Calculated properties

At the HSE06 hybrid DFT level, C on Al's site next to a vacancy of O in α-Al2O3 (space group R-3c) (charge 0, spin 1/2, about C1 symmetry, nucleus: C with 2 O at 1.47 Å and 1 Al at 2.23 Å, part of the defect and with the most spin) (remark: this charge is never the stable one) shows a ¹³C hyperfine tensor eigenvalue with the smallest absolute value of 158 MHz, an intermediate-magnitude principal value of the ¹³C hyperfine tensor of 160 MHz, a ¹³C hyperfine tensor eigenvalue with the largest absolute value of 410 MHz and a core-polarization correction to the ¹³C Fermi-contact hyperfine coupling of -93.4 MHz.

At the rev-vdW-DF2 level, an ordered monolayer of the phosphonic acid C10H6F17O3P (R-PO(OH)2 → RPO3* + H2, R = 1H,1H,2H,2H-perfluorodecyl) on bare Cu(111) (2.6 molecules per nm², 1 per cell) (remark: this kind of calculation missed its lab check; such changes were mostly too negative) shows a ΔWF upon coating of 0.86 eV.

At the r2SCAN+rVV10 level, the reaction O-H* + Hf(NMe2)4 → O-Hf(NMe2)3* + HNMe2 (Hf(NMe2)4 = tetrakis(dimethylamido)hafnium) at a full inhibitor layer of acetic acid (bound by AcOH + OH* → C2H3O2* + H2O; 5.7 per nm²), less one molecule per cell, on model of the native oxide film on cobalt, wurtzite CoO(0001) with bridging OH at a surface density of 5.7 nm⁻² (1.40 nm² cell) shows a H–N distance between the reacting atoms in the transition state of 1.33 Å, a Hf–O distance between the reacting atoms in the transition state of 2.13 Å, an O–H distance between the reacting atoms in the transition state of 1.20 Å and a Hf–N distance between the reacting atoms in the transition state of 2.36 Å.

According to B2GP-PLYP-D3(BJ)//ωB97X-D3(BJ), the gas-phase dissociative ionization e⁻ + AlH(NHMe) → AlH⁺ + NHMe + 2 e⁻ (remark: not checked against measurements) has a thermochemical reaction threshold ΔE(0 K) of 10.91 eV.

According to DFT-LDA, Pca2₁ ZrO₂ with Al on 6.25% and Ta on 6.25% of the cation sites ((001) film at -2% biaxial strain, one quasi-random Zr28Al2Ta2O64 cell, single domain, axis 1 the long one and 3 along the polarization as counted from fluorite) (remark: not checked against measurements; functionals disagree widely) has a d33,f (clamped film, out-of-plane) of -3.17 pm/V.

At the ωB97M-V/C-PCM//B3LYP-D4 level, the cleavage of the Ge–Si bond by aqueous F⁻ in the Ge(SiH₃)F₂-SiH₃ cluster model of SiGe (3 further explicit waters, etchant at 1 mol/L, associative path) (remark: this method missed its lab check; the change with temperature is unreliable; B3LYP-D4 and ωB97M-V disagree, so the saddle may be misplaced; ωB97M-V's barriers for Ge and SiGe are far above those from measured etch rates) shows a log10 of the pseudo-first-order Eyring rate constant per bond in s⁻¹ at 80 °C and 1 mol/L etchant of -6.7.

According to HSE06 hybrid DFT, the Ag_Si defect in diamond cubic silicon (space group Fd3̄m) (charge -2, spin 1/2, about C1 symmetry, nucleus: Si with 4 Si at 2.36 to 2.37 Å, 5.84 Å from the atom with the most spin) (remark: rough, as it's sensitive to the k-mesh; the isotropic part lacks core polarization) has an isotropic part of the ²⁹Si hyperfine tensor of -24.2 MHz and a ²⁹Si anisotropic hyperfine parameter b (with A∥ = a + 2b) of -3.68 MHz.

At the LAK on r2SCAN geometries level, a Zn atom (neighbours O at 1.92, 1.96, 1.98 and 2.01 Å; nearest metal Zn at 2.92 Å; 4.99 Å from the defect) at an O vacancy (charge +1; the missing O was bonded to 2 Ga and 1 Zn; nearest metals Ga at 1.9 Å, Ga at 1.9 Å, Ga at 3.5 Å, Ga at 3.6 Å and Zn at 3.6 Å) in gallium zinc oxide (amorphous, 1 Ga per 1 Zn) (remark: a learned potential made the glass; the structure isn't a minimum in HSE06; this form is never the stable one in HSE06) shows a Ns↑ − Ns↓ in the atom's PAW sphere of 0.002 electrons, a spin-up minus spin-down p occupancy of the atom's PAW sphere of 0.004 electrons and a d contribution to the atomic spin moment inside the PAW sphere of 0.004 electrons.

At the ωB97M-V//ωB97X-D3(BJ) level, gaseous Ga(NHMe) (name: (methylamido)gallium) shows a nitrogen 2p content of the orbital vacated by vertical electron removal of 78 %, a hydrogen 1s content of the orbital vacated by vertical electron removal of 10 %, a gallium 4p content of the orbital vacated by vertical electron removal of 8 % and a √⟨r²⟩ of the orbital emptied upon vertical ionization of 1.4 Å.

According to r2SCAN+rVV10, a surface N atom (bonded to 3 Si, and to Hf of the adsorbate; 1.2 Å below the adsorbate-free surface's top heavy atom) beside the adsorbed product of the step N-H* + N-Hf(NMe2)3* → (N)2Hf(NMe2)2* + HNMe2 (earlier: Hf(NMe2)4 binds at N-H and loses NMe2 as HNMe2) on Si₃N₄(0001) (β phase, NH₂: 6.0 nm⁻², NH: 6.0 nm⁻²) (coverage 0.67 per nm²) (remark: the product may have lower forms) has a N-Si bond length (min) of 1.75 Å, a maximum bond distance r_max(N–Si) of 1.77 Å and a d(N–Hf_ads) of 2.49 Å.

At the optB86b-vdW level, a stack of two MoSSe monolayers with opposing dipoles (Se-Mo-S/S-Mo-Se) in the AbA BcB arrangement (sites lettered from the bottom, anions in capitals) (remark: not checked against measurements) shows a VB edge position relative to E_vac on the upper side of -4.848 eV and a CBM energy referenced to the top-surface vacuum level of -3.907 eV.

At the harmonic transition-state theory on optB88-vdW//rev-vdW-DF2 level, CH₃CH* → CH₃* + CH* on Al-terminated θ-CuAl₂(001) (remark: the same calculation in rev-vdW-DF2 missed its lab check on barriers) shows a log10 of the forward rate coefficient in s⁻¹ at 200 °C of -3.1, a log10 of the forward rate coefficient in s⁻¹ at 300 °C of -0.2, a log10 of the forward rate coefficient in s⁻¹ at 400 °C of 1.8 and a common logarithm of the rate constant of the back reaction in s⁻¹ per site, at 300 °C and unit coverages of -3.6.

According to scalar-relativistic LDA, a two-atom system of uncharged Mg and Si in free space (lowest electronic state found, relative to the separate atoms) (remark: not checked against measurements) has an interaction energy at a separation of 0.1 Å of 12401.2 eV, an interaction energy at a separation of 0.125 Å of 8704.0 eV, an interaction energy at a separation of 0.15 Å of 6422.0 eV, an interaction energy at a separation of 0.2 Å of 3796.1 eV, an interaction energy at a separation of 0.25 Å of 2391.0 eV and an interaction energy at a separation of 0.3 Å of 1585.8 eV.

According to r2SCAN+rVV10, a free-standing (101) film of 4 cation layers cut from anatase (I41/amd) TiO2 (2×1 cell, with 1 × (O replaced by 2 F) on each face per 39 Å² cell) (remark: not checked against measurements) has a mean metal–ligand bond distance ⟨d⟩ in metal layer 1 numbered from the surface and averaged over the two faces of 1.919 Å and a mean metal–ligand bond distance ⟨d⟩ in metal layer 2 numbered from the surface and averaged over the two faces of 1.944 Å.

According to r2SCAN+rVV10, the reaction In-O + HF → In-F + H-O of one molecule with one In-O bond in In₂O₃ (amorphous) (at one 2.18 Å bond picked as typical, with the attacked In bonded to 6 O, and the leaving O to 4 In at angles of 102°, 104° and 128° to the bond) (remark: a learned potential made the glass; other bonds change too; the molecule falls apart with no barrier) has a zero-point energy correction to the reaction energy (relative to the free gas and the empty glass) of 0.11 eV.

According to HSE06 on r2SCAN+rVV10 geometries, layered hexagonal (held flat) AlN with Ge on 12.5% of the cation sites and compensating vacancies on 4.17% of the cation sites (stress-free, one quasi-random Al40Ge6N48 cell) (remark: this method missed its lab check) has a calculated VBM–CBM gap (counting any defect levels) of 3.82 eV.

According to transition-state theory on optB88-vdW//r2SCAN+rVV10, MoOCl4 adsorbed on a full inhibitor layer of acetic acid (bound by AcOH → C2H3O2* + ½ H2; 5.6 per nm²), less one molecule per cell, on clean TiN(100) surface (1.78 nm² cell, gas at 10 Pa) (remark: not checked against measurements; with estimated vibrations) has a log10 of the equilibrium fractional coverage by the intact molecule at 400 °C, ignoring reactions of 0.0.

According to rev-vdW-DF2//PBE0-D3(BJ), the gas-phase reaction CH3CHCCCH2 → CH2CHCCCH2 + H has a ΔHr(T = 298 K) of 325.0 kJ/mol.

At the PBEsol on r2SCAN geometries level, cobalt diffusion via vacancies in titanium trialuminide (space group I4/mmm) (on Al's site, paired with a vacancy of Al) (remark: the same calculation in r2SCAN missed its lab check) shows a diffusion activation energy at constant vacancy concentration of 0.94 eV.

At the r2SCAN meta-GGA level, TaN (space group P-6m2) (WC-type structure, under a constant hydrostatic pressure of 8 GPa, in shear on (0001) along [1-100], other stresses relaxed, stress and strain counted from the hydrostatic state) shows a length of the most stretched Ta–N bond at 0% shear strain of 2.210 Å, a length of the most stretched Ta–N bond at 1.4% shear strain of 2.226 Å, a length of the most stretched Ta–N bond at 3.5% shear strain of 2.252 Å, a length of the most stretched Ta–N bond at 7% shear strain of 2.300 Å, a length of the most stretched Ta–N bond at 10.5% shear strain of 2.362 Å and a length of the most stretched Ta–N bond at 14% shear strain of 2.451 Å.

According to r2SCAN molecular dynamics, one impact of a neutral 15 eV He atom on clean (100) surface of tungsten (incident along the normal, on a line that passes 1.19 Å from W at the top and 1.11 Å from W 1.5 Å below the top, slab at 0 K, depths below the host's highest atom, negative above it) (remark: one trajectory, not a mean) has a kinetic energy of the substrate at t = 0.5 fs of 0.00 eV, a kinetic energy of the substrate at t = 2.9 fs of 0.00 eV, a kinetic energy of the substrate at t = 5.3 fs of 0.00 eV, a kinetic energy of the substrate at t = 7.8 fs of 0.00 eV, a kinetic energy of the substrate at t = 10.4 fs of 0.01 eV and a kinetic energy of the substrate at t = 13.5 fs of 0.11 eV.

At the r2SCAN on r2SCAN+rVV10 geometries level, a surface Mg atom (bonded to 5 O, and to Cl of the adsorbate; 0.1 Å above the adsorbate-free surface's top heavy atom; one of 4 alike) beside intact adsorbed ZrCl4 on clean MgO(100) surface (coverage 0.71 per nm²) (remark: a bond of the surface opens) shows a ground-state partial charge on Mg from Bader analysis of 1.68 e and a Bader charge on core-ionised Mg, counting the hole's positive charge of 2.26 e.

At the PBEsol on HSE06 geometries level, the V_In defect in IGZO (space group P2/m) (Ga and Zn ordered in rows, charge -2, spin 1/2, on the In site with 6 O at a mean 2.19 Å, about Cs symmetry, nucleus: Ga with 5 O at 1.87 to 2.17 Å, 4.8 Å from the atom with the most spin, mean of 2 alike) shows a ⁶⁹Ga quadrupole coupling constant of 7.32 MHz and a spin density integrated over the atom's Voronoi cell of 0.000 electrons.

At the GGA-PBEsol level, C atoms randomly occupying interstitial sites in nickel monosilicide (space group Pnma) (3.1 per 100 lattice sites, begun on the site that a learned potential chose) (remark: the interstitials may not be on their most stable site; many defects may have changed form on relaxing) shows an atomic RMSD from ideal lattice sites of 0.24 Å, a largest principal strain against the perfect crystal at equal volume (in any cell, uncertain by up to 2 points) of 2.8 %, an average number of Si neighbors per interstitial atom of 3.6 and an average number of Ni neighbors per interstitial atom of 2.

At the r2SCAN on r2SCAN+rVV10 geometries level, the reaction Si-O + NH3 → Si-NH2 + H-O of one molecule with one Si-O bond in organosilicate glass (SiCOH) with one methyl group to three Si (modelled as Si30C10O55H30) (at one 1.6 Å bond picked as typical, with the attacked Si bonded to 4 O, and the leaving O to 2 Si at an angle of 153° to the bond) (remark: the same calculation in r2SCAN+rVV10 missed its lab check on reaction energies; the glass is a bond-switching model) shows an energy change on reaction, starting from the free gas and the gas-free glass (negative when favoured) of 1.26 eV.

At the r2SCAN meta-GGA level, substitutional Ta (on Ti) at the (011) twin interface in Strukturbericht C54 TiSi₂ (0.88 solute atoms per nm², with a the shortest axis and c the longest) (remark: the solute's site lies off the boundary plane) shows a min. Ta-Si interatomic distance, d_min of 2.52 Å, a min. Ta-Ti interatomic distance, d_min of 3.18 Å, a Bader charge of the Ta solute of 0.87 e and a GB expansion along the plane normal, referenced to the clean GB of 0.01 Å.

At the r2SCAN+rVV10 level, a 2-atom Ir cluster on bare GaN(10-10) (lowest flat-lying form) shows a shortest Ir-Ir distance in the cluster of 2.40 Å, a d_min(N_surf) of 1.98 Å, a net Bader charge of the cluster of -0.06 e, a ms of the cluster (Hirshfeld, net) of 0.1 μB and an adhesion energy from a single-point free-cluster reference at the supported geometry (positive if bound) of 5.91 eV.

At the HSE06 hybrid DFT level, the a-HfO₂/a-InGa₃Zn₂O₈ interface system (interface 2) (remark: one small model of the interface; this method missed its lab check) shows a height of the valence band edge of amorphous InGa₃Zn₂O₈ above that of amorphous HfO₂ of -0.06 eV and a conduction band offset, EC(a-HfO₂) − EC(a-InGa₃Zn₂O₈) of 2.76 eV.

According to r2SCAN+rVV10, the etch step *Ga + *AsH2 + HCl(g) → *Ga-Cl + AsH3(g) (HCl turning AsH2 into AsH3; once the site has reacted with 1 HCl) on GaAs(110), with one OH on each top Ga and one H on each top As (1.35 nm² cell) (remark: other bonds change too; the saddle covers only a later part of the step; the surface is metastable, as it has a lower form) has a ZPE correction to the activation energy from the adsorbed state of 0.00 eV.

At the optB88-vdW//rev-vdW-DF2 level, the (213) face of tantalum trialuminide (space group I4/mmm) (outer planes as cut: Al/Al/Ta/Al at depths of 0.0/0.4/0.7/1.1 Å, axes: 3.8 × 3.8 × 8.6 Å) (remark: not checked against measurements) shows a γ_surf (at mid-range chemical potentials) of 1.78 J m⁻².

At the HSE06 on r2SCAN geometries level, an O atom (bonded to 1 Ga and 3 Zn; 3.28 Å from the defect) at an O vacancy holding two H (charge +2; as one H on metal and a hydroxyl; the missing O was bonded to 1 In, 1 Ga and 2 Zn; nearest metals Ga at 1.9 Å, Zn at 2.0 Å, Zn at 2.2 Å, In at 3.1 Å and Ga at 3.5 Å) in non-crystalline In–Ga–Zn oxide with [In]:[Ga]:[Zn] = 1:3:6 (remark: such values missed their lab check; a learned potential made the glass) shows a nuclear quadrupole coupling constant C_Q of ¹⁷O of 4.00 MHz.

At the r2SCAN-D4//ωB97X-D3(BJ) level, gaseous SiClI (name: chloroiodosilylene) shows an AIE of 8.84 eV.